First-principles data

| formula | symmetry | theory | result |
|---|---|---|---|
| Ca3Y3AgTe8 | R-3m | HSE | calculated bandgap energy 0.46 eV |
| ScMnGe2 | Immm | r²SCAN | magnetisation μ0M 0.55 T; spin polarization at EF -4 % |
| La2Ni15Al2 | R-3m | r²SCAN | electric field gradient (EFG) Vzz at lanthanum nuclei 9.79 ×10²¹ V/m²; EFG asymmetry parameter η at the La site 0.00; La quadrupolar coupling magnitude 48.7 MHz; position of the highest-frequency peak in the lanthanum NQR spectrum 10.4 MHz; electric field gradient (EFG) Vzz at aluminum nuclei 0.97 ×10²¹ V/m²; EFG asymmetry parameter η at the Al site 0.00 |
| Al2CS | P-4m2 | r2SCAN shifted to the HSE06 gap | refractive index at 589 nm (E ⊥ c) 2.56; refractive index along the c axis at 589 nm 2.60 |